Q: What does rev-vdW-DF2 give for InSb (indium(III) antimonide) in Cmcm?
A: The density of states within about 0.4 eV of the Fermi level is 0.417 states/eV per atom.

Q: What does BEEF-vdW give for Ni substituting for Pd (next to 2 Cr, 8 Pd and 2 Zn) in CrPd6Zn in Pmmm (1 in 24) (remark: doubtful)?
A: The net spin moment of the cell is 0.810 μB.

Task: estimate the PBEsol result for CaLa2As2 in P4/mbm.
Answer: formation energy -1.25 eV/atom

Task: estimate the PET-OMAD-S (machine-learned potential) result for ScZrZn2 in Cmcm.
Answer: formation energy -0.34 eV/atom